H2 adsorbed on TiN(111) with a full layer of O in the places of the next N, and H on one O in three, carrying the product of O-H* + MoOCl4 → O-MoOCl3* + HCl (lateral cell area: 0.93 nm²) was studied in transition-state theory on rev-vdW-DF2//r2SCAN+rVV10 (remark: not checked against measurements; the precursor's own reaction is doubtful), where its log10 of the rate constant of molecular desorption in s⁻¹ (150 °C) equals 12.8, its log10 of the rate constant of molecular desorption in s⁻¹ (250 °C) equals 12.8, its log10 of the rate constant of molecular desorption in s⁻¹ (350 °C) equals 12.8 and its log10 of the rate constant of molecular desorption in s⁻¹ (450 °C) equals 12.7.

SiH3(NSi2H6) adsorbed on a full inhibitor layer of aniline (bound by aniline → C6H6N* + ½ H2; 5.4 per nm²), less one molecule per cell, on bare Cu(111) (1.48 nm² cell) was studied in transition-state theory on optB88-vdW//r2SCAN+rVV10 (remark: not checked against measurements; with estimated vibrations), where its log10 of the rate constant of molecular desorption in s⁻¹ (150 °C) equals 11.3, its log10 of the rate constant of molecular desorption in s⁻¹ (250 °C) equals 12.3 and its log10 of the rate constant of molecular desorption in s⁻¹ (350 °C) equals 12.9.

Methoxo(methyl)bis(methylcyclopentadienyl)hafnium adsorbed on α-cristobalite SiO2(101) (Si-H coverage 4.9 nm⁻²) (lateral cell area: 1.63 nm²) was studied in transition-state theory on ωB97M-V//r2SCAN+rVV10 (remark: not checked against measurements), where its log10 of the rate constant of molecular desorption in s⁻¹ (150 °C) equals 10.9 and its log10 of the rate constant of molecular desorption in s⁻¹ (250 °C) equals 12.3.

Within transition-state theory on optB88-vdW//r2SCAN+rVV10, (cyclopentadienyl)tris(dimethylamido)zirconium adsorbed on a full inhibitor layer of butanethiol (bound by BuSH → C4H9S* + ½ H2; 6.1 per nm²), less one molecule per cell, on bare W(110) (1.48 nm² cell) (remark: not checked against measurements; the reference layer relaxed to a lower form; with estimated vibrations) is found to have a log10 of the rate constant of molecular desorption in s⁻¹ (150 °C) of 10.3 and a log10 of the rate constant of molecular desorption in s⁻¹ (250 °C) of 12.0.

Within transition-state theory on HSE06-D3(BJ)//r2SCAN+rVV10, MoOF4 adsorbed on a full inhibitor layer of acetylacetone (enol) (bound by Hacac + OH* → C5H7O2* + H2O; 3.6 per nm²), less one molecule per cell, on a-Al2O3 with an OH site density of 7.2 sites/nm² (lateral cell area: 1.11 nm²) (remark: not checked against measurements; one patch of a glass that a learned potential made; the slab has a lower form; with estimated vibrations) is found to have a log10 of the rate constant of molecular desorption in s⁻¹ (250 °C) of 7.1, a log10 of the rate constant of molecular desorption in s⁻¹ (400 °C) of 9.5 and a log10 of the rate constant of molecular desorption in s⁻¹ (550 °C) of 11.0.

Within transition-state theory on optB88-vdW//r2SCAN+rVV10, (cyclopentadienyl)tris(dimethylamido)hafnium adsorbed on a full inhibitor layer of 1-octanethiol (bound by OctSH → C8H17S* + ½ H2; 5.7 per nm²) on bare ruthenium(0001) (lateral cell area: 1.57 nm²) (remark: not checked against measurements; with estimated vibrations) is found to have a log10 of the rate constant of molecular desorption in s⁻¹ (150 °C) of 11.9.

Within transition-state theory on rev-vdW-DF2//r2SCAN+rVV10, tetrakis(dimethylamido)hafnium adsorbed on a full inhibitor layer of isopropanol (bound by iPrOH + OH* → C3H7O* + H2O; 5.0 per nm²) on a-HfO2 with an OH site density of 6.7 sites/nm² (lateral cell area: 1.19 nm²) (remark: not checked against measurements; one patch of a glass that a learned potential made; with estimated vibrations) is found to have a log10 of the rate constant of molecular desorption in s⁻¹ (150 °C) of 12.9.

Within transition-state theory on optB88-vdW//r2SCAN+rVV10, Si3H8 adsorbed on Si(100) (2×1) reconstructed surface with every dimer atom capped by one Cl (lateral cell area: 1.18 nm²) (remark: not checked against measurements) is found to have a log10 of the rate constant of molecular desorption in s⁻¹ (150 °C) of 11.9 and a log10 of the rate constant of molecular desorption in s⁻¹ (250 °C) of 12.7.

Within transition-state theory on rev-vdW-DF2//r2SCAN+rVV10, tetrakis(dimethylamido)hafnium adsorbed on a full inhibitor layer of benzoic acid (bound by PhCOOH + NH2* → C7H5O2* + NH3; 4.3 per nm²), less one molecule per cell, on amorphous Si3N4 with 4.3 NH2 and 4.3 NH per nm² (1.16 nm² cell) (remark: not checked against measurements; one patch of a glass that a learned potential made; the slab has a lower form; with estimated vibrations) is found to have a log10 of the rate constant of molecular desorption in s⁻¹ (150 °C) of 12.6.